Calculated properties

[MGGAC] Ti3V, (110)-oriented film, ~11 Å thick (remark: doubtful: the average over energy may be far from the value at the Fermi level itself, and can even change the other way): DOS within ~0.2 eV of EF = 1.170 states/eV per atom
[HSE06] TaPt (space group No. 123), (110)-oriented surface, 17.8 Å thick: DOS within ~0.2 eV of EF = 0.491 states/eV per atom
[PBEsol] Ti4Ag3 (space group No. 139), (110)-oriented surface, 8.1 Å thick: DOS within ~0.2 eV of EF = 1.303 states/eV per atom
[HSE06] MnFe2Co (space group No. 25), (110)-oriented surface, 5.7 Å thick: DOS within ~0.2 eV of EF = 0.272 states/eV per atom, largest atomic spin magnetic moment = 4.126 Bohr magnetons
[r2SCAN+SOC] Lu2Ni2In (space group No. 127), (100)-oriented surface, 3.6 Å thick: DOS within ~0.2 eV of EF = 0.653 states/eV per atom
[PBEsol] YAgCuIn (space group No. 216): DOS within ~0.2 eV of EF = 0.347 states/eV per atom, ⟨vF⟩ = 7.002 10⁵ m/s, G_VRH = 32.17 GPa, VRH Young's modulus = 86.58 GPa, elastic tensor component C11 = 121.1 GPa, elastic tensor component C12 = 79.57 GPa
[PBEsol] Cr2NiB2 (space group No. 71), (010)-oriented surface, 10.8 Å thick: DOS within ~0.2 eV of EF = 0.657 states/eV per atom
[HISS] Sc4AuSe3 (space group No. 13), (110)-oriented surface, 9.8 Å thick: DOS within ~0.2 eV of EF = 0.420 states/eV per atom
[PBEsol] Tb2Ni2Sn (space group No. 127) (remark: doubtful): DOS within ~0.2 eV of EF = 3.438 states/eV per atom
[r2SCAN] LaYRhCu (space group No. 216): DOS within ~0.2 eV of EF = 0.631 states/eV per atom, ⟨vF⟩ = 5.585 10⁵ m/s
[r2SCAN] Sc2InN, (10-10)-oriented film, film thickness ~14 Å, plane indexed on the ordered lattice, Tl replacing the outermost In atoms: DOS within ~0.2 eV of EF = 0.641 states/eV per atom
[PBEsol] Sc3RuPd2 (space group P4/mmm): DOS within ~0.2 eV of EF = 0.518 states/eV per atom
[HSE06] AuBi, (110) film, about 10 Å thick, with Cu for the outermost Au (remark: doubtful): DOS within ~0.2 eV of EF = 0.475 states/eV per atom
[r2SCAN] V5GaGe2 (space group No. 140), (101)-oriented surface, 8.5 Å thick: DOS within ~0.2 eV of EF = 0.742 states/eV per atom
[r2SCAN+D3(BJ)] tin sesquiselenide (space group No. 166): DOS within ~0.2 eV of EF = 0.339 states/eV per atom
[PBEsol] Ti6ZnAs2 (space group No. 189), (10-10)-oriented surface, 17.8 Å thick: DOS within ~0.2 eV of EF = 1.008 states/eV per atom
[MGGAC] PtPdCu2 (space group No. 225), (110)-oriented surface, 10.5 Å thick: DOS within ~0.2 eV of EF = 1.188 states/eV per atom
[LDA] CrP4, (001) film, about 11 Å thick: DOS within ~0.2 eV of EF = 0.405 states/eV per atom, spin polarization near the Fermi level = 16.58 %, largest atomic spin magnetic moment = 0.953 Bohr magnetons
[r2SCAN+rVV10] Pd5NiGeSi2 (space group No. 38), (010)-oriented surface, 5.6 Å thick: DOS within ~0.2 eV of EF = 0.317 states/eV per atom
[PBEsol] Co2PtAl3, (110) film, about 8 Å thick (on the ordered crystal's own axes), with Ru for the outermost Al: DOS within ~0.2 eV of EF = 1.011 states/eV per atom, spin polarization near the Fermi level = -19.37 %, largest atomic spin magnetic moment = 1.505 Bohr magnetons
[PBEsol] Cs2TaI6 (space group No. 225): DOS within ~0.2 eV of EF = 0.914 states/eV per atom, G_VRH = 6.63 GPa, VRH Young's modulus = 16.80 GPa, elastic tensor component C11 = 17.86 GPa, elastic tensor component C12 = 9.08 GPa, elastic tensor component C44 = 8.75 GPa
[LDA] Ca3Ni2Ga4 (space group C2/m), (010) surface, 6.4 Å film: DOS within ~0.2 eV of EF = 0.705 states/eV per atom
[r2SCAN] Np2Pt2In (space group No. 127), (100)-oriented surface, 7.6 Å thick: DOS within ~0.2 eV of EF = 0.783 states/eV per atom, spin polarization near the Fermi level = 41.52 %, largest atomic spin magnetic moment = 4.034 Bohr magnetons
[r2SCAN] CoPt2 (space group Cmcm): DOS within ~0.2 eV of EF = 0.805 states/eV per atom, spin polarization near the Fermi level = -47.46 %, largest atomic spin magnetic moment = 2.135 Bohr magnetons